PBEsol gives ordered Ta0.5Nb0.5S4 in #89 a volume of 18.2 Å³/atom.
r2SCAN predicts that Mg4Zn4Se7Te in #156 has a calculated band gap of 1.18 eV.
PBEsol gives Co2NiAgAl4 in Pmm2 (on the lattice of Co2NiCuAl4) an elastic Debye temperature of 533.5 K.
r2SCAN+rVV10 gives VPdTe4 in #8 a lattice constant a of 13.60 Å, a lattice constant b of 3.884 Å, a lattice constant c of 6.401 Å, a density of 7.151 g/cm³, a mean distance to the nearest neighbour of 2.661 Å and a β of the conventional cell of 113.5 °.